First-principles data

[r2SCAN meta-GGA] amorphous In-Zn oxide (In:Zn = 1:2), O atom (bonded to 2 In and 2 Zn; 2.87 Å from the defect) (the lower in coupling of 2 such) at an O vacancy holding one H (charge -1; as H on metal; the missing O was bonded to 2 In and 2 Zn; nearest metals Zn at 1.9 Å, In at 2.1 Å, Zn at 2.4 Å, In at 2.5 Å and Zn at 2.9 Å) (remark: such values missed their lab check; a learned potential made the glass; it may ionize in a larger cell; metals trap two of the electrons, and in HSE06 such forms are almost never as stable as charge +1; includes a lasting rearrangement of the glass): electric quadrupole coupling constant C_Q of the O-17 nucleus = -2.42 MHz, EFG asymmetry parameter η = 0.81
[HSE06 on r2SCAN geometries] non-crystalline In-Ga oxide of metal composition In:Ga = 1:5, O atom (bonded to 1 In and 2 Ga at 1.84 to 2.19 Å), defect-free, quenched sample 5 (remark: such values missed their lab check; a learned potential made the glass; the sign means little, as η is near 1): electric quadrupole coupling constant C_Q of the O-17 nucleus = -5.84 MHz
[LAK on r2SCAN geometries] amorphous Ga-Zn oxide (Ga:Zn = 1:1), O atom (bonded to 1 Ga and 3 Zn; 3.11 Å from the defect) at an O vacancy (charge 0; the missing O was bonded to 1 Ga and 3 Zn; nearest metals Zn at 1.4 Å, Zn at 1.8 Å, Zn at 2.1 Å, Ga at 2.2 Å and Ga at 3.5 Å) (remark: such values missed their lab check; a learned potential made the glass): electric quadrupole coupling constant C_Q of the O-17 nucleus = -3.02 MHz
[LAK on r2SCAN geometries] non-crystalline Ga-Zn oxide of metal composition Ga:Zn = 5:1, O atom (bonded to 2 Ga and 1 Zn; 3.44 Å from the defect) at two interstitial H from a split H2 (charge 0; as one H on metal and a hydroxyl; the metals nearest to either H are Ga at 1.6 Å, Ga at 2.4 Å, Ga at 2.5 Å, Zn at 2.8 Å and Ga at 3.0 Å) (remark: such values missed their lab check; a learned potential made the glass): electric quadrupole coupling constant C_Q of the O-17 nucleus = 5.00 MHz
[HSE06 on r2SCAN geometries] non-crystalline In-Ga oxide of metal composition In:Ga = 1:1, O atom (bonded to 1 In and 2 Ga; 2.80 Å from the defect) at an O vacancy with one H 4.3 Å away (charge -1; as H on metal; the missing O was bonded to 1 In and 2 Ga; the metals nearest to the vacant site are Ga at 1.6 Å, Ga at 1.7 Å, In at 1.8 Å, Ga at 2.7 Å and Ga at 4.2 Å) (remark: such values missed their lab check; a learned potential made the glass; metals trap two of the electrons, and in HSE06 such forms are almost never as stable as charge +1): electric quadrupole coupling constant C_Q of the O-17 nucleus = 5.21 MHz
[r2SCAN meta-GGA] amorphous Ga-Zn oxide (Ga:Zn = 1:5), O atom (bonded to 1 Ga and 2 Zn at 1.83 to 1.98 Å) (the higher in coupling of 2 such), defect-free, quenched sample 5 (remark: such values missed their lab check; a learned potential made the glass; the sign means little, as η is near 1): electric quadrupole coupling constant C_Q of the O-17 nucleus = 4.39 MHz, EFG asymmetry parameter η = 0.91
[HSE06 on r2SCAN geometries] amorphous In-Zn oxide (In:Zn = 5:1), O atom (bonded to 3 In; 3.74 Å from the defect) at interstitial H (charge +1; as a hydroxyl; nearest metals In at 2.5 Å, In at 2.6 Å, In at 2.7 Å, In at 2.8 Å and Zn at 2.9 Å) (remark: such values missed their lab check; a learned potential made the glass): electric quadrupole coupling constant C_Q of the O-17 nucleus = 5.98 MHz
[HSE06 on r2SCAN geometries] amorphous InGaZnO_x (In/Ga/Zn molar ratio 1/1/4), O atom (neighbours Zn at 1.99 Å (which has 4 O), In at 2.14 Å (6 O), In at 2.21 Å (5 O), In at 2.44 Å (6 O); 2.55 Å from the defect) at an O vacancy holding one H (charge -1; as H on metal; the missing O was bonded to 1 In and 2 Zn; nearest metals Zn at 1.6 Å, Zn at 1.8 Å, In at 1.8 Å, In at 2.8 Å and Zn at 2.8 Å) (remark: such values missed their lab check; a learned potential made the glass; metals trap two of the electrons, and in HSE06 such forms are almost never as stable as charge +1): electric quadrupole coupling constant C_Q of the O-17 nucleus = 1.58 MHz, EFG asymmetry parameter η = 0.41
[HSE06 on r2SCAN geometries] amorphous InGaZnO_x (In/Ga/Zn molar ratio 2/1/3), O atom (bonded to 2 In and 2 Zn at 1.94 to 2.28 Å), defect-free, quenched sample 4 (remark: such values missed their lab check; a learned potential made the glass): electric quadrupole coupling constant C_Q of the O-17 nucleus = 2.48 MHz
[LAK on r2SCAN geometries] amorphous InGaZnO_x (In/Ga/Zn molar ratio 1/4/1), O atom (bonded to 3 Ga; 3.36 Å from the defect) at interstitial H (charge +1; as a hydroxyl; nearest metals Zn at 2.5 Å, Ga at 2.5 Å, Ga at 2.6 Å, Zn at 2.6 Å and Ga at 2.7 Å) (remark: such values missed their lab check; a learned potential made the glass): electric quadrupole coupling constant C_Q of the O-17 nucleus = 5.64 MHz
[r2SCAN meta-GGA] amorphous InGaZnO_x (In/Ga/Zn molar ratio 3/2/1), O atom (bonded to 1 In, 2 Ga and 1 Zn; 2.64 Å from the defect) at an O vacancy (charge 0; the missing O was bonded to 2 In, 1 Ga and 1 Zn; nearest metals In at 1.7 Å, Ga at 1.8 Å, Zn at 2.2 Å, In at 2.4 Å and In at 3.4 Å) (remark: such values missed their lab check; a learned potential made the glass): electric quadrupole coupling constant C_Q of the O-17 nucleus = 1.89 MHz, EFG asymmetry parameter η = 0.22
[r2SCAN meta-GGA] non-crystalline In-Ga oxide of metal composition In:Ga = 2:1, O atom (bonded to 3 In and 1 Ga; 3.99 Å from the defect) at an O vacancy (charge 0; the missing O was bonded to 3 In; nearest metals In at 1.7 Å, In at 2.0 Å, In at 2.2 Å, In at 3.2 Å and In at 3.3 Å) (remark: such values missed their lab check; a learned potential made the glass): electric quadrupole coupling constant C_Q of the O-17 nucleus = -2.04 MHz, EFG asymmetry parameter η = 0.51
[HSE06 on r2SCAN geometries] amorphous InGaZnO_x (In/Ga/Zn molar ratio 5/1/6), O atom (bonded to 3 In and 1 Zn; 3.93 Å from the defect) at interstitial H (charge -1; as a hydroxyl; nearest metals Zn at 2.4 Å, Zn at 2.4 Å, In at 2.6 Å, In at 2.7 Å and Ga at 3.1 Å) (remark: such values missed their lab check; a learned potential made the glass; it may ionize in a larger cell; metals trap two of the electrons, and in HSE06 such forms are almost never as stable as charge +1): electric quadrupole coupling constant C_Q of the O-17 nucleus = -2.08 MHz
[HSE06 on r2SCAN geometries] amorphous Ga-Zn oxide (Ga:Zn = 2:1), O atom (bonded to 3 Ga; 3.62 Å from the defect) at an O vacancy with one H 3.4 Å away (charge +1; as H on metal; the missing O was bonded to 2 Ga and 1 Zn; the metals nearest to the vacant site are Ga at 1.7 Å, Ga at 2.0 Å, Zn at 2.1 Å, Ga at 3.3 Å and Zn at 3.4 Å) (remark: such values missed their lab check; a learned potential made the glass): electric quadrupole coupling constant C_Q of the O-17 nucleus = 4.88 MHz
[r2SCAN meta-GGA] amorphous InGaZnO_x (In/Ga/Zn molar ratio 2/1/2), O atom (bonded to 2 In, 1 Ga and 1 Zn; 3.84 Å from the defect) at an O vacancy holding one H (charge -1; as H on metal; the missing O was bonded to 1 In, 1 Ga and 1 Zn; nearest metals Ga at 1.8 Å, Zn at 1.9 Å, Zn at 2.5 Å, In at 2.7 Å and Ga at 3.6 Å) (remark: such values missed their lab check; a learned potential made the glass; it may ionize in a larger cell; metals trap two of the electrons, and in HSE06 such forms are almost never as stable as charge +1): electric quadrupole coupling constant C_Q of the O-17 nucleus = -3.06 MHz, EFG asymmetry parameter η = 0.26
[HSE06 on r2SCAN geometries] non-crystalline In-Zn oxide of metal composition In:Zn = 2:1, O atom (bonded to 2 In and 2 Zn; to 3 In and 1 Zn without the defect; 1.64 Å from the defect) at an O vacancy (charge +2; the missing O was bonded to 1 In and 3 Zn; nearest metals Zn at 1.9 Å, Zn at 2.3 Å, Zn at 2.4 Å, In at 2.5 Å and In at 3.3 Å) (remark: such values missed their lab check; a learned potential made the glass): electric quadrupole coupling constant C_Q of the O-17 nucleus = -2.77 MHz
[HSE06 on r2SCAN geometries] amorphous InGaZnO_x (In/Ga/Zn molar ratio 2/1/1), O atom (bonded to 3 In and 1 Zn at 2.05 to 2.19 Å), defect-free, quenched sample 8 (remark: such values missed their lab check; a learned potential made the glass): electric quadrupole coupling constant C_Q of the O-17 nucleus = 3.09 MHz
[r2SCAN meta-GGA] non-crystalline In-Ga oxide of metal composition In:Ga = 1:2, O atom (bonded to 1 In and 2 Ga; 3.46 Å from the defect) at an O vacancy (charge +2; the missing O was bonded to 1 In and 2 Ga; nearest metals Ga at 2.0 Å, Ga at 2.1 Å, In at 2.2 Å, Ga at 3.3 Å and Ga at 3.5 Å) (remark: such values missed their lab check; a learned potential made the glass): electric quadrupole coupling constant C_Q of the O-17 nucleus = 4.64 MHz, EFG asymmetry parameter η = 0.41
[LAK on r2SCAN geometries] amorphous InGaZnO_x (In/Ga/Zn molar ratio 10/1/1), O atom (bonded to 4 In; 2.93 Å from the defect) at an O vacancy holding one H (charge +1; as H on metal; the missing O was bonded to 2 In and 1 Ga; nearest metals In at 1.8 Å, In at 2.2 Å, Ga at 2.8 Å, In at 3.2 Å and In at 3.6 Å) (remark: such values missed their lab check; a learned potential made the glass): electric quadrupole coupling constant C_Q of the O-17 nucleus = -1.71 MHz
[HSE06 on r2SCAN geometries] Ga2O3 (amorphous), O atom (bonded to 3 Ga; 3.69 Å from the defect) (the higher in coupling of 2 such) at interstitial H (charge -1; as H on metal; nearest metals Ga at 1.5 Å, Ga at 2.6 Å, Ga at 3.4 Å, Ga at 3.4 Å and Ga at 3.5 Å) (remark: such values missed their lab check; a learned potential made the glass; usually not the lowest form at this charge): electric quadrupole coupling constant C_Q of the O-17 nucleus = 6.54 MHz
[r2SCAN meta-GGA] amorphous InGaZnO_x (In/Ga/Zn molar ratio 3/1/1), O atom (bonded to 1 In, 1 Ga and 1 Zn; 2.58 Å from the defect) at interstitial H (charge -1; as H on metal; nearest metals In at 1.9 Å, In at 2.0 Å, Zn at 2.7 Å, Ga at 2.9 Å and In at 3.4 Å) (remark: such values missed their lab check; a learned potential made the glass; usually not the lowest form at this charge): electric quadrupole coupling constant C_Q of the O-17 nucleus = 5.51 MHz, EFG asymmetry parameter η = 0.27
[LAK on r2SCAN geometries] InGaZnO4 (amorphous), O atom (neighbours Ga at 1.86 Å (which has 4 O), Zn at 2.05 Å (5 O), Zn at 2.06 Å (4 O), In at 2.20 Å (5 O); 2.38 Å from the defect) at an O vacancy with one H 2.7 Å away (charge -1; as H on metal; the missing O was bonded to 1 In and 2 Zn; the metals nearest to the vacant site are Zn at 1.2 Å, Zn at 1.8 Å, In at 2.3 Å, Ga at 2.9 Å and Ga at 2.9 Å) (remark: such values missed their lab check; a learned potential made the glass; metals trap two of the electrons, and in HSE06 such forms are almost never as stable as charge +1; the sign means little, as η is near 1): electric quadrupole coupling constant C_Q of the O-17 nucleus = 1.13 MHz, EFG asymmetry parameter η = 0.83
[LAK on r2SCAN geometries] non-crystalline Ga-Zn oxide of metal composition Ga:Zn = 1:2, O atom (bonded to 4 Zn; 3.20 Å from the defect) at interstitial H (charge +1; as a hydroxyl; nearest metals Ga at 2.5 Å, Zn at 2.5 Å, Zn at 2.8 Å, Ga at 3.0 Å and Zn at 3.3 Å) (remark: such values missed their lab check; a learned potential made the glass; includes a lasting rearrangement of the glass): electric quadrupole coupling constant C_Q of the O-17 nucleus = -2.02 MHz
[LAK on r2SCAN geometries] amorphous InGaZnO_x (In/Ga/Zn molar ratio 2/3/1), O atom (bonded to 1 In and 2 Ga; 3.34 Å from the defect) at interstitial H (charge -1; as H on metal; nearest metals In at 1.7 Å, Zn at 2.7 Å, Zn at 2.9 Å, Ga at 3.3 Å and Ga at 3.8 Å) (remark: such values missed their lab check; a learned potential made the glass; usually not the lowest form at this charge; includes a lasting rearrangement of the glass): electric quadrupole coupling constant C_Q of the O-17 nucleus = 3.72 MHz
[r2SCAN meta-GGA] amorphous InGaZnO_x (In/Ga/Zn molar ratio 1/2/1), O atom (bonded to 2 In and 2 Ga at 1.88 to 2.59 Å), defect-free, quenched sample 8 (remark: such values missed their lab check; a learned potential made the glass; the sign means little, as η is near 1): electric quadrupole coupling constant C_Q of the O-17 nucleus = 3.33 MHz, EFG asymmetry parameter η = 0.99
[LAK on r2SCAN geometries] non-crystalline In-Ga oxide of metal composition In:Ga = 3:1, O atom (bonded to 3 In and 1 Ga; 3.04 Å from the defect) at interstitial H (charge +1; as a hydroxyl; nearest metals In at 2.7 Å, In at 2.7 Å, In at 2.8 Å, In at 2.9 Å and In at 3.0 Å) (remark: such values missed their lab check; a learned potential made the glass; includes a lasting rearrangement of the glass): electric quadrupole coupling constant C_Q of the O-17 nucleus = 3.38 MHz
[HSE06 on r2SCAN geometries] non-crystalline In-Zn oxide of metal composition In:Zn = 1:5, O atom (bonded to 1 In and 3 Zn; 3.20 Å from the defect) at interstitial H (charge -1; as a hydroxyl; nearest metals Zn at 2.4 Å, Zn at 2.4 Å, Zn at 2.4 Å, Zn at 2.6 Å and Zn at 2.7 Å) (remark: such values missed their lab check; a learned potential made the glass; metals trap two of the electrons, and in HSE06 such forms are almost never as stable as charge +1; includes a lasting rearrangement of the glass): electric quadrupole coupling constant C_Q of the O-17 nucleus = 1.90 MHz
[HSE06 on r2SCAN geometries] amorphous InGaZnO_x (In/Ga/Zn molar ratio 1/1/2), O atom (of a hydroxyl; neighbours Zn at 2.00 Å (which has 4 O), Zn at 2.03 Å (4 O), Zn at 2.11 Å (4 O); H at 0.986 Å; 0.99 Å from the defect) at interstitial H (charge -1; as a hydroxyl; nearest metals Zn at 2.4 Å, Zn at 2.5 Å, Zn at 2.5 Å, Ga at 2.5 Å and Zn at 2.9 Å) (remark: such values missed their lab check; a learned potential made the glass; it may ionize in a larger cell; metals trap two of the electrons, and in HSE06 such forms are almost never as stable as charge +1): electric quadrupole coupling constant C_Q of the O-17 nucleus = -4.23 MHz, EFG asymmetry parameter η = 0.34
[r2SCAN meta-GGA] amorphous In-Ga-Zn oxide (In:Ga:Zn = 3:1:2), O atom (bonded to 3 In and 1 Zn; 2.02 Å from the defect) at interstitial H (charge -1; as a hydroxyl; nearest metals Ga at 2.3 Å, In at 2.6 Å, In at 2.8 Å, In at 2.8 Å and Ga at 3.0 Å) (remark: such values missed their lab check; a learned potential made the glass; it may ionize in a larger cell; metals trap two of the electrons, and in HSE06 such forms are almost never as stable as charge +1): electric quadrupole coupling constant C_Q of the O-17 nucleus = 3.60 MHz, EFG asymmetry parameter η = 0.56
[HSE06 on r2SCAN geometries] amorphous In-Ga-Zn oxide (In:Ga:Zn = 1:3:6), O atom (bonded to 1 Ga and 2 Zn at 1.85 to 1.97 Å), defect-free, quenched sample 8 (remark: such values missed their lab check; a learned potential made the glass): electric quadrupole coupling constant C_Q of the O-17 nucleus = 5.49 MHz
[HSE06 on r2SCAN geometries] In2O3 (amorphous), O atom (bonded to 3 In; 2.98 Å from the defect) at an O vacancy with one H 3.8 Å away (charge -1; as H on metal; the missing O was bonded to 3 In; the metals nearest to the vacant site are In at 1.8 Å, In at 1.9 Å, In at 2.2 Å, In at 3.5 Å and In at 3.5 Å) (remark: such values missed their lab check; a learned potential made the glass; it may ionize in a larger cell; metals trap two of the electrons, and in HSE06 such forms are almost never as stable as charge +1): electric quadrupole coupling constant C_Q of the O-17 nucleus = 5.70 MHz
[HSE06 on r2SCAN geometries] amorphous InGaZnO_x (In/Ga/Zn molar ratio 4/1/1), O atom (bonded to 2 In, 1 Ga and 1 Zn; 3.47 Å from the defect) at an O vacancy (charge 0; the missing O was bonded to 2 In, 1 Ga and 1 Zn; nearest metals Zn at 1.7 Å, Ga at 1.7 Å, In at 2.4 Å, In at 2.4 Å and Ga at 3.3 Å) (remark: such values missed their lab check; a learned potential made the glass): electric quadrupole coupling constant C_Q of the O-17 nucleus = -2.81 MHz